First-principles data

Li2Te in P4/nmm; DFT (r2SCAN); calculated direct band gap 2.973 eV